Simulation summary

Q: What does r2SCAN+rVV10 give for ordered K₀.₅Li₀.₅PS₃ (P1)?
A: The enthalpy of formation is -0.74 eV per atom.

Task: estimate the r2SCAN+rVV10 result for Cs2LiYBi2 (Ibam).
Answer: enthalpy of formation -0.78 eV per atom

Task: estimate the r2SCAN+rVV10 result for SrCaI₃ (Cmc2₁).
Answer: enthalpy of formation -1.66 eV per atom

Q: What does DFT (PBE) give for Ta₃Ni₃B₂P (P6̄2m)?
A: The enthalpy of formation is -0.63 eV per atom.